Calculated properties

Tl4MoO5 (Cc) was studied in r2SCAN meta-GGA, where its mass per unit volume equals 7.03 g/cm3, its E_hull (compound itself excluded from the hull) equals 25 meV per atom and its cohesion energy equals 4.16 eV per atom.
EuO8Sb3 (C2) was studied in r2SCAN meta-GGA, where its mass per unit volume equals 7.02 g/cm3, its E_hull (compound itself excluded from the hull) equals 23 meV per atom, its cohesion energy equals 4.60 eV per atom and its electronic density of states at the Fermi level N(E_F) equals 0.40 per eV per atom.
Within r2SCAN meta-GGA, Br5Cs2SrTl (C2/m) is found to have a mass per unit volume of 3.68 g/cm3, an E_hull (compound itself excluded from the hull) of 40 meV per atom and a cohesion energy of 3.23 eV per atom.
As2BaCr2 (I4/mmm) was studied in r2SCAN+rVV10, where its mass per unit volume equals 5.86 g/cm3, its E_hull (compound itself excluded from the hull) equals -56 meV per atom, its cohesion energy equals 3.92 eV per atom and its electronic density of states at the Fermi level N(E_F) equals 0.55 per eV per atom.